Within LAK on r²SCAN geometries, an O atom (bonded to 1 In and 2 Ga; 2.78 Å from the defect) at an O vacancy holding one H (charge -1; as H on metal; the missing O was bonded to 2 In and 1 Ga; nearest metals Ga at 1.8 Å, In at 2.2 Å, In at 2.5 Å, Ga at 3.2 Å and In at 3.5 Å) in amorphous InGaZnO4 of low density (5.24 g/cm³) (remark: such values missed their lab check; a learned potential made the glass; metals trap two of the electrons, and in HSE06 such forms are almost never as stable as charge +1; includes a lasting rearrangement of the glass) is found to have a ¹⁷O quadrupole coupling C_Q (eQV_zz/h) of 4.47 MHz.
Within r2SCAN, Pd on Si's site in alpha-quartz SiO2 (space group P3221) (net spin 0 μB at charge -2 and 1 μB at charge -3) (remark: a lower electronic state was found; an unsure charge correction; one vibration describes it poorly; one charge would lose its carrier to a band; a lower state was found; such barriers missed their lab check, and real ones can be far lower) is found to have a height of the crossing point above the initial-state minimum in the configuration coordinate diagram, electron capture at q = -2 of 1.24 eV.
Within LAK + Landauer transport, an hcp Ru bicrystal boundary of symmetric tilt type, GB plane (22-45), tilt axis [1-100] (remark: the same calculation in r2SCAN missed its lab check) is found to have a Sharvin-corrected specific resistance of 0.609 fΩ m², a mean electron reflection probability of 51.2 % and a ballistic Landauer conductance per unit area of 0.8405 ×10¹⁵ S/m².